Simulation summary

With r2SCAN+rVV10, we obtain for a shorted FeCAP made of (111)-oriented Pca21 ZrO2 and Ru(0001) electrodes (6 cation planes thick, hcp Ru strained to fit the film, abrupt single-domain model, polarization counted from cubic fluorite, with 1 O added for each outermost cation at its top interface, at the top electrode) (remark: this method missed its lab check; includes any change in the interface's bonding) a ferroelectric modulation of the electron barrier height (polarisation away from minus towards the electrode) of 0.34 eV and an effective screening length λ_eff of 0.050 angstrom.

With RPBE on r2SCAN geometries, we obtain for an Ag-on-B substitution in ZrB2 (zirconium boride) [P6/mmm] (remark: not checked against measurements; may not be converged with the cell's size) a dissolution energy of Ag with elemental bulk Ag and B as reference states of 5.54 eV.